DFT results

PET-OMat-S (machine-learned potential) run on Mg₄TeSe₃ in P6₃mc finished: G_Hill = 14.77 GPa, E_VRH = 39.59 GPa, single-crystal elastic constant C11 = 62.43 GPa, single-crystal elastic constant C12 = 34.35 GPa, single-crystal elastic constant C13 = 28.85 GPa, single-crystal elastic constant C33 = 63.55 GPa
DFT (r2SCAN) run on Sc2Ni2GeSi in P-6m2 finished: frequency of the lowest Γ-point optical mode (negative values denote imaginary frequencies) = -90.97 1/cm
HISS run on Zr3NbN4 in I4/mmm finished: calculated bandgap energy = 0.00 eV
PBEsol+SOC run on TiSi5C6 in P3m1 finished: conduction-band effective mass = 1.37 m₀
DFT-PBEsol run on Ti₃AsN₂ in P6₃/mmc, constrained to the Ti₃AuN₂ lattice finished: e-ph resistivity at 300 K (I ∥ ab) = 52.68 μΩ cm, phonon resistivity ρph parallel to c at T = 300 K = 41.20 μΩ cm, λep = 0.833, electron mean free path at 300 K = 2.546 nm
r²SCAN0 run on B6P2AsSb3 in P3m1 finished: calculated bandgap energy = 1.65 eV
DFT-PBEsol run on BaSr₃Ni₄Si₄ in I4mm, P = 2 GPa (remark: without LO-TO splitting) finished: highest-frequency Γ mode without LO–TO splitting = 364 1/cm
mBEEF run on RbMgZnBO₃Br₂ in R3 finished: hole conductivity effective mass (directional harmonic mean) = 3.158 m₀